Simulation summary

| Formula | Space group | Theory | Elastic Debye temperature θD [K] |
|---|---|---|---|
| Zr₂ScIr₆Co₃ | C2/m | PET-OMat-S (machine-learned potential) | 377.9 |
| IrCo₂Al₄ | Cmmm | DFT-r2SCAN | 512.6 |
| ZrTa₅Ru₈Ga₂ | P2/m | PET-MAD-S 1.6 (machine-learned potential) | 297.3 |
| K₂MgSnTe₄ | I4̄2m | SOGGA | 167.9 |
| Mg6Zr3Sc5 | Amm2 | PET-MAD-S 1.6 (machine-learned potential) | 335.5 |
| Sc₄PN₃ | Pm3̄m | DFT-PBEsol | 768.1 |
| La₂BiS | R3̄m | DFT-PBEsol | 235.5 |
| Sc3NiZn2 | P2/m | DFT-PBEsol | 370.6 |